Computed values

WSe3 in Pm-3m
functional: optB88-vdW
average DOS within approximately ±0.2 eV of the Fermi level: 0.708 states/eV per atom
⟨v_F⟩: 5.750 10⁵ m/s

V2W4C3N3 in No. 156
functional: GGA-PBEsol
average DOS within approximately ±0.4 eV of the Fermi level: 0.306 states/eV per atom
shear modulus (VRH average): 249.9 GPa
Hill Young's modulus E_H: 613.4 GPa
elastic stiffness constant C11: 689.7 GPa
elastic stiffness constant C12: 203.1 GPa
elastic stiffness constant C13: 186.8 GPa

Mn2CoPt2Ni in P4mm
functional: r²SCAN
remark: not the ground state
density ρ: 12.56 g/cm3
mean nearest-neighbour distance: 2.589 Å
a: 2.811 Å
c-axis lattice parameter: 10.33 Å
average distance from the Mn site to its 12 nearest neighbors: 2.720 Å

CoNi3Cu2 in No. 156, [11-20] axis strained by +2.4%, remaining dimensions unchanged
functional: r²SCAN
average DOS within approximately ±0.2 eV of the Fermi level: 0.883 states/eV per atom
near-E_F spin polarization: -65.59 %
largest atomic spin magnetic moment: 1.939 Bohr magnetons

CsRb3P2Br10 in No. 25
functional: DD-PBE0+SOC
calculated band gap E_g: 4.31 eV

Ti2Ag in No. 139
functional: r²SCAN
atomic volume: 17.1 Å³/atom

monoclinic HfO2, applied [010]–[001] shear of +4.5%
functional: GGA-PBEsol
remark: doubtful
hole conductivity effective mass (directional harmonic mean): 2.728 m_0

MgMnCo2 in R-3m, on the lattice of MgMnRh2
functional: HSE06
net magnetic moment μ: 0.85 μB per atom